Computed values

the reaction Ir(MeCp)* → Ir(cyclo[C(CH2)CHCHCHCH])* + H* on Ir(100) by RPBE//rev-vdW-DF2 (remark: this method puts whole depositions too far uphill; an adsorbate's ring lies on the surface, and has nearly left its metal) → energy of reaction with all species adsorbed separately 0.29 eV
monoclinic ZrO2 (space group P21/c), interstitial O next to interstitial O, charge -2, C1 symmetry by DFT (r2SCAN) → length of the defect's O-O bond 1.438 Å, total magnetic moment (spin contribution) 0 μ_B
reaction Ru(acac)2(CO)2* → Ru(acac)(CO)2* + acac* on Al-terminated RuAl(100) precovered with 14.9 Al per nm², 1.61 nm² cell, acac: acetylacetonate by harmonic transition-state theory on RPBE//rev-vdW-DF2 (remark: the layer is metastable; DFT didn't follow the whole path; may be too fast, as any rise to the separated fragments isn't counted) → reactive sticking coefficient at 300 °C (log10) -13.0
elementary step CH3CH2CH2CH2* → CH3CH2CH2CH* + H* on the Si-terminated (210) surface of TiSi (cell with b < c < a) by optB88-vdW//rev-vdW-DF2 (remark: not checked against measurements) → energy of reaction with all species adsorbed separately -0.18 eV
dissociation of adsorbed BH3 into adsorbed BH2 and H on F-precovered Rh(111) (11.9 F atoms per nm²), surface cell area 1.01 nm² by harmonic transition-state theory on r²SCAN+rVV10//rev-vdW-DF2 (remark: the same calculation in rev-vdW-DF2 missed its lab check on clean surfaces' barriers; any barrier to entering the layer is left out; the slab's lower magnetic state isn't used) → log10(reaction probability per collision from the gas) at 300 °C, site blocking by the layer ignored 0.0
the reaction PF3* → PF2* + F* on Al-terminated Ni2Al3(10-11) by RPBE//rev-vdW-DF2 (remark: not checked against measurements; an adsorbate has partly split) → energy of reaction with all species adsorbed separately -0.94 eV
polar orthorhombic (Pca21) ZrO2 with Ce on 12.5% of the cation sites, (001) film at +2% biaxial strain, one quasi-random Zr28Ce4O64 cell, uniform polarization reversal with oxygen crossing the cation planes, through Pbcm by r²SCAN+rVV10 (remark: this method missed its lab check; real films switch at far lower fields) → intrinsic coercive field for forward switching, from the steepest slope of the energy path 12.5 MV/cm, intrinsic coercive field for backward switching, from the steepest slope of the energy path 12.4 MV/cm
bare GaSb(110), etch step (*Br)(*Sb)GaBr2 → the surface without it + GaBr3(g) (GaBr3 leaving; once the site has reacted with 3 Br2), 1.58 nm² cell by HSE06-D3(BJ)//r²SCAN+rVV10 (remark: not checked against measurements; other bonds change too) → E_rxn to the isolated products 0.98 eV
atomic I adsorbed on Co/Si-terminated CoSi(100) precovered with 6.0 I per nm², 1.17 nm² cell by rev-vdW-DF2 → nearest-neighbour I_ads–Si_surf distance 2.70 Å
amorphous In-Ga oxide (In:Ga = 1:2), Ga atom (bonded to 4 O; to 5 O without the defect; 2.45 Å from the defect) at an O vacancy (charge 0; the missing O was bonded to 3 Ga; nearest metals Ga at 1.5 Å, Ga at 1.5 Å, Ga at 2.4 Å, Ga at 3.0 Å and Ga at 3.0 Å) by LAK on r²SCAN geometries (remark: such values missed their lab check; a learned potential made the glass) → ⁷¹Ga C_Q 23.6 MHz
rutile GeO2 (space group P42/mnm, No. 136), substitutional Cr on the Ge site, charge -1, spin 3/2, about D2h symmetry by r²SCAN on HSE06 geometries → total spin-up minus spin-down population of the Cr atoms 2.77 electrons, total spin-up minus spin-down population of the Ge atoms 0.04 electrons, total spin-up minus spin-down population of the O atoms 0.20 electrons
Si(001) with an overlayer of SiO2, O atom (bonded to 2 Si at 1.61 to 1.66 Å with an angle of 135°; 3.6 Å from the defect's centre; 0.5 Å into the Si from the interface) at a Si dangling bond (backed by three Si, a model of the Pb1 centre) with Sb in place of the Si (charge 0; 0.3 Å into the Si from the interface) in a stack by hybrid DFT (HSE06) (remark: one small model of the interface) → ground-state O partial charge from intrinsic atomic orbitals -0.90 e